DFT results

GGA-PBEsol predicts that NaAg3Al2B2S8 (C2) (remark: doubtful: the cell and its end members may not have kept one structure) has an energy of mixing from Ag2AlBS4 and Na2AlBS4 in the I-4 structure of 22.99 meV/atom.